[DFT-PBEsol] KAlSb4 (space group Pnma), Te substituting for Sb (site 3 of 4), 6.25% Te: lattice constant a = 10.15 Å, lattice constant b = 4.349 Å, lattice constant c = 17.66 Å, mean distance from the doped site to its 3 nearest neighbours = 2.820 Å, change in volume per atom = 0.396 %
[DFT-r2SCAN] RbLaS2 (space group R-3m), P substituting for S, 1 in 14: lattice constant a = 4.338 Å, lattice constant c = 22.91 Å, mean distance from the doped site to its 3 nearest neighbours = 2.994 Å, change in volume per atom = 0.691 %
[DFT-PBE] SnC (space group P3m1), O substituting for C (site 1 of 3), 1 in 12: lattice constant a = 3.588 Å, lattice constant c = 9.246 Å, mean distance from the doped site to its nearest neighbour = 1.454 Å, change in volume per atom = 1.581 %
[PBE+D3(BJ)] Hf2ZrSe6 (space group P-3m1), P substituting for Se (site 2 of 3), 4.17% P: lattice constant a = 3.723 Å, lattice constant c = 17.98 Å, mean distance from the doped site to its 3 nearest neighbours = 2.555 Å, change in volume per atom = -1.152 %
[DFT-PBE] AlGaInN3 (space group Cm): lattice constant a = 12.21 Å, lattice constant b = 3.289 Å, lattice constant c = 7.841 Å
[DFT-PBEsol] Si2Sn (space group P3m1): lattice constant a = 4.091 Å, lattice constant c = 20.27 Å
[DFT-PBEsol] BiPtY (space group R3m), -1.5% biaxial strain in the (111) plane: lattice constant a = 4.631 Å, lattice constant c = 11.68 Å
[PBE+D3(BJ)] ClINi (space group R3m): lattice constant a = 3.706 Å, lattice constant c = 18.02 Å, density = 5.137 g/cm³, mean distance to the nearest neighbour = 2.535 Å, mean spacing of the layers = 6.006 Å
[DFT-PBEsol] ordered Ba0.5Sr0.5PtAs (space group P-3m1): lattice constant a = 4.267 Å, lattice constant c = 9.253 Å
[DFT-PBEsol] ordered In0.5Ga0.5N (space group P3m1): lattice constant a = 3.351 Å, lattice constant c = 5.493 Å, density = 6.609 g/cm³, mean distance to the nearest neighbour = 1.993 Å, shortest distance between two atoms = 1.925 Å
[DFT-PBEsol] Al2Ga4N3P3 (space group Cm), carbon on the nitrogen site (site 2 of 3), with 11.1% carbon: lattice constant a = 13.03 Å, lattice constant b = 3.444 Å, lattice constant c = 8.427 Å, mean distance from the doped site to its 4 nearest neighbours = 2.020 Å, change in volume per atom = -0.022 %
[rev-vdW-DF2] MoS6TaW (space group Cm): lattice constant a = 12.21 Å, lattice constant b = 3.232 Å, lattice constant c = 9.596 Å
[DFT-r2SCAN] Hf2ZrAl (space group Pmm2): lattice constant a = 3.150 Å, lattice constant b = 4.972 Å, lattice constant c = 5.332 Å
[DFT-PBEsol] ordered SnS1.5Te0.5 (space group Ima2): lattice constant a = 7.632 Å, lattice constant b = 10.63 Å, lattice constant c = 7.432 Å
[DFT-PBE] ordered Mg0.5Zn0.5Te (space group Cm), silver on the magnesium site (site 1 of 2), with 25% silver: lattice constant a = 14.91 Å, lattice constant b = 4.426 Å, lattice constant c = 7.771 Å, mean distance from the doped site to its 4 nearest neighbours = 2.788 Å, change in volume per atom = -1.002 %
[DFT-PBE] CoAg2Al5 (space group P-3m1): lattice constant a = 2.879 Å, lattice constant c = 17.46 Å